Within PBEsol+DMFT, tetragonal MoB (at 4 GPa) is found to have a largest lasting magnetic moment of any d shell in the paramagnetic regime of 0.077 Bohr magnetons, a largest equal-time local magnetic moment of any d shell of 1.714 Bohr magnetons and a QP mass enhancement of 1.078. monoclinic V2Sn2S5Se3 (space group Pm, monoclinic) was studied in r2SCAN+D3(BJ) (remark: doubtful: it includes the strain energy of another functional's geometry), where its E_form equals -0.7 eV/atom.